Calculations on an O atom (bonded to 4 Zn; 3.02 Å from the defect) at an O vacancy (charge 0; the missing O was bonded to 3 In and 1 Zn; nearest metals In at 1.5 Å, In at 2.0 Å, In at 2.4 Å, Zn at 2.5 Å and Zn at 3.1 Å) in non-crystalline InGaZnO4 with r2SCAN (remark: not checked against measurements; a learned potential made the glass; with the core hole its sign may differ) yield an O 1s binding energy shift in the initial-state approximation, relative to the O mean in the pristine film of 0.27 eV and an initial-state O 1s core-level shift (CLS) from the same atom's binding energy in the pristine structure of 0.27 eV.